First-principles data

ZnO2 (space group Pa-3); GGA-PBEsol; reflectance at 589 nm: 13.88 %; refractive index at 589 nm: 2.188; extinction coefficient at 589 nm: 0.000; refractive index at 193 nm: 2.130; extinction coefficient at 193 nm: 0.573
Hf$_{4}$ZrRh intermetallic (space group P4/mmm), +1% axial strain in the [001] direction; r²SCAN; reflectance at 589 nm: 49.73 %; refractive index at 589 nm: 3.054; extinction coefficient at 589 nm: 2.804; refractive index at 193 nm: 1.477; extinction coefficient at 193 nm: 2.181
stannite Cu$_{2}$HgSnSe$_{4}$ (space group I$\bar{4}$2m), ε$_{biax}$ = +1.2% in the (001) plane; vdW-DF2; reflectance at 589 nm: 29.14 %; refractive index at 589 nm: 2.803; extinction coefficient at 589 nm: 1.167; refractive index at 193 nm: 1.839; extinction coefficient at 193 nm: 2.013
NbCrMo$_{6}$ intermetallic (space group P4/mmm); GGA-PBEsol; reflectance at 589 nm: 66.43 %; refractive index at 589 nm: 3.994; extinction coefficient at 589 nm: 4.759; refractive index at 193 nm: 0.854; extinction coefficient at 193 nm: 3.132
V$_{7}$Ni intermetallic (space group I4/mmm); rSCAN; reflectance at 589 nm: 65.00 %; refractive index at 589 nm: 2.607; extinction coefficient at 589 nm: 4.097; refractive index at 193 nm: 0.704; extinction coefficient at 193 nm: 2.333
vanadium gallium germanide (V$_{4}$GaGe) (space group P4/mmm); MS0; reflectance at 589 nm: 53.70 %; refractive index at 589 nm: 3.950; extinction coefficient at 589 nm: 3.102; refractive index at 193 nm: 1.632; extinction coefficient at 193 nm: 2.539
Zr$_{2}$AuIn$_{3}$ intermetallic (space group R$\bar{3}$m); WC; reflectance at 589 nm: 48.06 %; extinction coefficient at 589 nm: 2.595; refractive index at 193 nm: 1.056; extinction coefficient at 193 nm: 2.418
Ru2As3N (space group Pm); GGA-PBEsol; reflectance at 589 nm: 50.02 %; refractive index at 589 nm: 4.874; extinction coefficient at 589 nm: 2.122; refractive index at 193 nm: 1.488; extinction coefficient at 193 nm: 2.821
VW$_{2}$ intermetallic (space group P2$_{1}$/m); DFT-LDA; reflectance at 589 nm: 57.45 %; extinction coefficient at 589 nm: 3.562; refractive index at 193 nm: 1.018; extinction coefficient at 193 nm: 3.051
molybdenum chromium aluminum carbide (Mo$_{3}$CrAl$_{2}$C$_{2}$) (space group P3m1), shear strain of +4.5% between the [1$\bar{1}$00] and [11$\bar{2}$0] directions; r²SCAN; reflectance at 589 nm: 41.98 %; refractive index at 589 nm: 2.942; extinction coefficient at 589 nm: 2.178; refractive index at 193 nm: 2.093; extinction coefficient at 193 nm: 2.847
Hf$_{2}$ZrTi$_{3}$Ge$_{2}$Si (space group Amm2); r²SCAN; reflectance at 589 nm: 54.14 %; refractive index at 589 nm: 2.759; extinction coefficient at 589 nm: 3.152; refractive index at 193 nm: 2.200; extinction coefficient at 193 nm: 2.068
NbCu8 (space group I4/mmm); GGA-PBEsol; reflectance at 589 nm: 49.22 %; refractive index at 589 nm: 3.422; extinction coefficient at 589 nm: 2.720; refractive index at 193 nm: 1.105; extinction coefficient at 193 nm: 1.864
PbCa$_{2}$CuSi$_{2}$O$_{8}$ (space group P$\bar{3}$m1), lattice parameters set to BaCa$_{2}$CuSi$_{2}$O$_{8}$ values; GGA-PBEsol; reflectance at 589 nm: 13.53 %; refractive index at 589 nm: 2.146; extinction coefficient at 589 nm: 0.174; refractive index at 193 nm: 2.055; extinction coefficient at 193 nm: 1.347
ordered In$_{0.75}$Al$_{0.25}$P$_{0.5}$Sb$_{0.5}$ (space group P3m1), (10$\bar{1}$0) in-plane biaxial strain of +1%, no out-of-plane cell relaxation; r²SCAN; reflectance at 589 nm: 36.37 %; refractive index at 589 nm: 3.971; extinction coefficient at 589 nm: 0.504; refractive index at 193 nm: 1.107; extinction coefficient at 193 nm: 2.332
AgSbS$_{2}$ (space group Pma2); TM; reflectance at 589 nm: 54.50 %; extinction coefficient at 589 nm: 3.211; refractive index at 193 nm: 1.371; extinction coefficient at 193 nm: 1.845
Au$_{6}$ZnGa intermetallic (space group Cmmm); GGA-PBEsol; reflectance at 589 nm: 75.00 %; refractive index at 589 nm: 1.071; extinction coefficient at 589 nm: 3.583; refractive index at 193 nm: 1.587; extinction coefficient at 193 nm: 1.705
palladium carbide (Pd$_{3}$C) (space group P6$_{3}$22); GGA-PBEsol; reflectance at 589 nm: 49.40 %; extinction coefficient at 589 nm: 2.752; extinction coefficient at 193 nm: 1.835
lead nickel bismuth fluoride (PbNiBiF) (space group P4/nmm), +1.5% axial strain in the [001] direction; OFR2; reflectance at 589 nm: 48.82 %; refractive index at 589 nm: 2.923; extinction coefficient at 589 nm: 2.730; refractive index at 193 nm: 1.101; extinction coefficient at 193 nm: 1.844
Nb$_{2}$Ni$_{5}$Pd$_{5}$ intermetallic (space group Pmmm); MS2; reflectance at 589 nm: 63.37 %; refractive index at 589 nm: 4.286; extinction coefficient at 589 nm: 4.343; refractive index at 193 nm: 1.023; extinction coefficient at 193 nm: 2.051
A7 P (space group R-3m); DFT-LDA; reflectance at 589 nm: 62.64 %; refractive index at 589 nm: 4.576; extinction coefficient at 589 nm: 4.231; refractive index at 193 nm: 0.992; extinction coefficient at 193 nm: 3.134; vs experiment: P (white (yellow), I-43m): refractive index 2.144
CdHg3MgSe5 (space group Imm2); GGA-PBEsol; reflectance at 589 nm: 32.40 %; refractive index at 589 nm: 3.316; extinction coefficient at 589 nm: 0.997; refractive index at 193 nm: 2.190; extinction coefficient at 193 nm: 1.637
Y2CoNi4Si3 (space group P-4m2), -1% uniaxial strain along [100]; GGA-PBEsol; reflectance at 589 nm: 54.53 %; refractive index at 589 nm: 2.353; extinction coefficient at 589 nm: 3.075; refractive index at 193 nm: 1.894; extinction coefficient at 193 nm: 1.914
RuPtAl$_{2}$ intermetallic (space group P4/mmm); r²SCAN; reflectance at 589 nm: 48.36 %; refractive index at 589 nm: 3.318; extinction coefficient at 589 nm: 2.656; refractive index at 193 nm: 2.254
chromium molybdenum oxide (CrMo$_{2}$O$_{8}$) (space group P$\bar{3}$m1); r2SCAN+rVV10; reflectance at 589 nm: 12.93 %; refractive index at 589 nm: 2.109; extinction coefficient at 589 nm: 0.150; refractive index at 193 nm: 1.523; extinction coefficient at 193 nm: 0.900
NiAu2 (space group I4/mmm); TM; reflectance at 589 nm: 60.88 %; refractive index at 589 nm: 2.504; extinction coefficient at 589 nm: 3.651; refractive index at 193 nm: 1.502; extinction coefficient at 193 nm: 1.646
Cu4ZrS4 (space group I-42m); HSE06+BSE; reflectance at 589 nm: 27.06 %; refractive index at 589 nm: 3.168
MnAu$_{5}$ intermetallic (space group Pmmn), spin-restricted; r2SCAN-L; reflectance at 589 nm: 69.53 %; refractive index at 589 nm: 2.868; extinction coefficient at 589 nm: 4.764; refractive index at 193 nm: 1.365; extinction coefficient at 193 nm: 1.601
tungsten arsenide (WAs$_{2}$) (space group C2/m); GGA-PBEsol; reflectance at 589 nm: 47.42 %; refractive index at 589 nm: 4.216; extinction coefficient at 589 nm: 2.206; refractive index at 193 nm: 1.842; extinction coefficient at 193 nm: 3.065
Y$_{3}$PdAg$_{2}$ intermetallic (space group P4/mmm), lattice parameters set to Y$_{3}$PdZn$_{2}$ values; GGA-PBEsol; reflectance at 589 nm: 51.67 %; refractive index at 589 nm: 1.506; extinction coefficient at 589 nm: 2.487; refractive index at 193 nm: 1.472; extinction coefficient at 193 nm: 2.105
HgO (space group R3m); GGA-PBEsol; reflectance at 589 nm: 24.40 %; refractive index at 589 nm: 2.480; extinction coefficient at 589 nm: 1.005; refractive index at 193 nm: 2.021; extinction coefficient at 193 nm: 0.649; vs experiment: HgO (phase not stated): refractive index 2.37 (at 589 nm, lower of two listed values)
CaGaNO (space group Pca2$_{1}$); HSE06+BSE (remark: doubtful); reflectance at 589 nm: 13.69 %
tin sulfide (SnS) (space group Amm2); rev-vdW-DF2; reflectance at 589 nm: 50.24 %; refractive index at 589 nm: 4.789; extinction coefficient at 589 nm: 2.232; refractive index at 193 nm: 1.095; extinction coefficient at 193 nm: 1.956; vs experiment: SnS (orthorhombic): refractive index 3.6 (single crystal, infrared, extrapolated to zero wavelength, excluding lattice and free-carrier parts, infrared reflection)